Calculated properties

Task: estimate the r²SCAN molecular dynamics result for one impact of a neutral 50 eV Ar atom on Si(100)-(2×1):H with one H per dimer Si atom (incident along the normal, on a line that passes 0.35 Å from H 1.4 Å above the top and 0.28 Å from Si at the top, slab at 0 K, depths below the host's highest atom, negative above it) (remark: one trajectory, not a mean).
Answer: projectile depth after 0.8 fs -4.32 Å, projectile depth after 5 fs -3.67 Å, projectile depth after 9.2 fs -3.02 Å, projectile depth after 13.5 fs -2.37 Å, projectile depth after 18 fs -1.74 Å and projectile depth after 23.1 fs -1.12 Å

Q: What does r²SCAN molecular dynamics give for one impact of a neutral 50 eV Ar atom on pristine W(110) (incident at 75° from the normal, on a line that passes 1.83 Å from W at the top and 1.43 Å from W at the top, slab at 0 K, depths below the host's highest atom, negative above it) (remark: one trajectory, not a mean)?
A: The projectile depth after 25.9 fs is -3.23 Å, the projectile depth after 30.1 fs is -3.07 Å, the projectile depth after 63.9 fs is -1.93 Å, the projectile depth after 78.6 fs is -1.80 Å, the projectile depth after 89.9 fs is -1.98 Å and the projectile depth after 119.6 fs is -3.02 Å.